Calculated properties

r2SCAN+rVV10 gives Hf4 Mg1 S8 in F-43m a shear modulus μ of 26 GPa and a modulus of elasticity of 68 GPa.
r2SCAN+rVV10 predicts that F4 Nb3 O5 in P1 has a calculated band gap of 0.00 eV.
DFT-r2SCAN predicts that the (001) facet of Ag2 I4 Zn1 in I-4 has a VBM depth below vacuum of 6.33 eV.
DFT-HSE06 gives B6 Cs4 Sb11 in C2/m a mean atomic volume of 35.8 Å³/atom.
DFT-HSE06 gives Mg2 O4 Sn1 in Cmmm a calculated Eg^dir of 5.18 eV.
strained cells' levels (r2SCAN, without spin-orbit coupling) gives Ga6 Li1 Si1 in Imm2 a hole deformation potential Ξh of 1.0 eV.
DFT-r2SCAN gives the (10-10) facet of delta-MoN in P6_3mc a surface energy per unit area of 2.30 J/m^2.
a learned potential, harmonic, on a structure that the potential relaxed and DFT didn't predicts that Mg1 Sn1 Te2 in R-3m has a minimum optical mode frequency at Γ from a machine-learning force field (MLFF, imaginary modes negative) of 57 cm^-1, a MLIP highest zone-center phonon frequency without the non-analytical correction of 196 cm^-1, a minimum phonon frequency over cell-doubling q-points with a machine-learned interatomic potential (negative values denote imaginary frequencies) of 37 cm^-1, a MLIP minimum phonon frequency ω_min (negative if imaginary, otherwise 0) of 0 cm^-1, a maximum phonon frequency (machine-learning potential) of 234 cm^-1 and a MLIP-predicted mean phonon wavenumber of 104 cm^-1.
DFT-r2SCAN gives Rh1 Sb1 Th1 in F-43m a B0 of 120 GPa.
DFT-r2SCAN gives Cr2 Cs2 Te3 in P-1 (remark: the magnetic order is undecided) a magnetic moment per atom of 0.29 μB/atom.
DFT-r2SCAN predicts that type-I clathrate Ba4Pd3Si20 has a magnetic moment per atom of 0.00 μB/atom.
DFT-r2SCAN predicts that Ca1 Cu4 P2 in Cmmm has an rms Fermi velocity of 6.45 10⁵ m/s, a plasma energy along the a direction of 4.84 eV, a ħω_p,b of 4.67 eV and a plasma frequency along the c axis of 4.26 eV.
DFT-r2SCAN predicts that Sb7Te13 in P-3m1 (element: Te) has an average screening contribution to the Te 3d5/2 shift of 0.04 eV.
r2SCAN+rVV10 gives KTlTe in Pnma a shear modulus μ of 7 GPa and a modulus of elasticity of 17 GPa.
QSGW with the vertex gives YGeAsO6 in P312 a fundamental gap from vertex-corrected quasiparticle self-consistent GW of 7.37 eV and a minimum direct band gap from QSGW with vertex corrections of 7.67 eV.
DFT-HSE06 gives P2 Si7 Zn1 in I-4m2 a calculated band gap of 0.83 eV.
HSE06, on the structure from r2SCAN+rVV10, of the electrons alone, at long wavelengths predicts that Bi2 O7 Ti2 in I-42d has a Δn (HSE06) of 0.041 and a refractive index n (HSE06) of 2.488.
AMSET without the carriers' screening of phonons (r2SCAN's bands fitted to HSE06's, with spin-orbit coupling) gives chalcopyrite ZnSiSb2 (temperature: 300, bands: hse06, carriers: electrons, doping: 19) a relative contribution of polar optical phonons to electron scattering in the pure crystal at 300 K of 47 %, an electron POP scattering rate at 300 K (undoped crystal) of 3.5 per ps and an AMSET-predicted Seebeck coefficient α at 300 K for 10¹⁹ cm⁻³ electron doping of -273 μV/K.
HSE06+D3 predicts that Mo2SiSe4S2 in P-3m1 (temperature: 300) has a maximum directional lattice thermal conductivity κ_lat at T = 300 K (BTE with HSE06 force constants) of 49.31 W/(m·K), an orientation-averaged phonon thermal conductivity at 300 K excluding phonon-isotope scattering (BTE with the HSE06 hybrid functional) of 36.33 W/(m·K), a HSE06-BTE ratio of four-phonon to total scattering for heat-conducting modes at T = 300 K of 1.9 %, a mean free path above which phonons carry half of the heat at 300 K (Boltzmann transport, HSE06) of 97.4 nm, a 300 K lattice thermal conductivity (LTC) along a from the Peierls–Boltzmann equation using HSE06 of 49.31 W/(m·K) and a lattice thermal conductivity κb at 300 K from HSE06 BTE calculations of 49.31 W/(m·K).
Boltzmann equation in r2SCAN predicts that Cd2 O1 Te1 in I-42d has a wave-like tunneling fraction of the lattice thermal conductivity at 300 K from the Boltzmann transport equation with r2SCAN of 3.94 % and a mean ratio of phonon line width to phonon frequency at 300 K (DFT-BTE, r2SCAN) of 2.04 %.
DFT-HSE06 gives Mg1 Se4 Zn3 in I-42m a calculated Eg^dir of 2.68 eV and a calculated Eg^SOC of 2.54 eV.
DFT-r2SCAN gives Al4 Cr1 Si2 in Cmcm a mean atomic volume of 14.7 Å³/atom.
DFT-r2SCAN gives L10 NiCu in P4/mmm a degree of cancellation of the positive thermal expansivity contribution by negative-γ phonon modes at T = 300 K (r2SCAN meta-GGA) of 0.00 % and a mean linear thermal expansion coefficient at 300 K within the full quasi-harmonic approximation (r2SCAN) of 14.0 10⁻⁶/K.
HSE06 with spin-orbit coupling gives Cs2PbSbF in R3m a HSE06 single-axis weight of the spin polarisation at the bottom of the conduction band of 50 %, a spin splitting at the bottom of the conduction band with the HSE06 hybrid functional of 65 meV, a HSE06+SOC band gap of 0.56 eV, a HSE06 spin splitting at the valence band maximum of 0.000 meV, a linear spin-splitting coefficient at the valence band maximum (HSE06) of 0.00 eV Å and a linear spin-splitting coefficient at the conduction band minimum (HSE06) of 2.11 eV Å.